Computed values

crystal; symmetry; case; lab value; functional; theoretical bandgap [eV]
ReBa₃H₇; P6₃/mmc, no. 194; -; -; HSE06@PBE; 1.14
In4Sb3P; P-43m; +1.5% uniaxial strain along [110]; -; B3LYP+D3(BJ)-ATM; 0.64
Al₃NiRu₂; Cmmm, no. 65; +1.5% (001) biaxial strain, out-of-plane dimension fixed; -; GGA-PBEsol; 0.00
Ag2MgHgAs2S6; P1; +1.5% uniaxial strain along [100]; -; HSE06+D3(BJ); 2.40
Mg4S3Te; Cm; at 4 GPa; -; HSE06@PBE; 2.91
SnSi₃Ge₄; Amm2, no. 38; uniaxially strained by +2.4% along [010]; -; GGA-PBE; 0.00
V₃WSeTe₇; Pm, no. 6; biaxially strained by -0.5% in the (001) plane; -; r²SCAN+rVV10; 0.00
Pd₃Pt₅Si₈; Pm, no. 6; at 4.5 gigapascals; -; r²SCAN; 0.00
rhombohedral FeLaO₃; -; -; -; MS2; 1.39
Ti₃NbSi₂Ge₂; Pmmm, no. 47; uniaxially strained by -2% along [001]; -; LDA; 0.00
WGeSi₂O₈; P3, no. 143; -; -; r²SCAN; 0.00
WMoSe4; -; sheet, +0.75% uniaxial strain in its plane, at right angles to a shortest lattice vector; -; HSEsol; 1.96
CSi₂O₆; C2, no. 5; -; -; HSE03; 8.08
Ga₂PAs; P3m1, no. 156; in the unit cell of In₂PAs; unstrained GaP0.5As0.5 (alloy, F-43m): band gap = 2.05 eV; PBE0; 0.00
In2NP; P-4m2; -; -; HSE; 0.18
InBNAs; R3m, no. 160; at 2 gigapascals; -; revTPSS; 0.00
GaSbTe₂Se; -; 2D sheet; -; GGA-PBE; 0.00
CsAsF₆; R3̄, no. 148; -; -; PBE0; 8.05
YB₆; Pm3̄m, no. 221; biaxially strained by +0.75% in the (111) plane; -; r²SCAN; 0.00
HfAl₂BaO₆; R32, no. 155; -; -; HSE06@PBE; 5.05
AlInB2Sb4; P-4m2; +1% biaxial strain in the (110) plane; -; revPBE; 0.00
Ag₅PS₄I₂; Amm2, no. 38; -; -; HSE06@PBE; 2.08
SnSi4Ge5; I-4m2; -; -; GGA-PBE; 0.27
InSb; -; uniaxially strained by +1% along [111]; unstrained InSb (ZnS type, F-43m): band gap = 0.17 eV (298 K); r²SCAN; 0.00
Bi₂Mg₂Sr; P3̄m1, no. 164; uniaxially strained by -2.4% along [112̄0]; -; PBE0@PBE; 1.70
ZnMg₃O₄; Pm3̄m, no. 221; -; -; GGA-PBEsol; 2.07
Cd4S3Se; P3m1; at 2 GPa; -; GLLB-SC; 1.84
CdHgSe₂; P6₃mc, no. 186; -; -; HSE; 0.60
Zn₅Mg₃O₈; P3m1, no. 156; -; -; LDA; 1.29
Mg4As2S; P-6m2; P-6m2 order with 50% unlike pairs; -; r²SCAN; 0.00
GeSi3O8; C2/m; +1% uniaxial strain along [001]; -; HSE; 5.78
CsKHfF6; P3m1; -1.2% biaxial strain in the (0001) plane; -; LDA; 7.10